When Bi8Te5Se (space group P2/m) is calculated with PBE+D3(BJ), the energy of mixing from Bi4Te3 and Bi4Se3 in the R-3m structure is -0.571 meV/atom.

We ran r²SCAN on $\mathrm{V_{Si}}$[0] (9-fold site) in HfReSi (space group P31m, trigonal) (cell size N$_{atoms}$ = 27) and found that its mean outward shift of the defect site's first shell of neighbours is -0.003 Å and its largest shift of a host atom is 0.047 Å.

When a neutral Pt vacancy (site 2 of 2) in TiPt3 (space group Cmmm) (under -0.5% of biaxial strain in the (110) plane, 32-atom cell, Pt-rich) is calculated with revPBE (remark: doubtful: it includes the strain energy of another functional's geometry), the defect formation energy is 1.5 eV.

We ran r²SCAN on a sheet of HfSe2 (space group P63/mmc) (1 layer) and found that its electron affinity is 5.5 eV.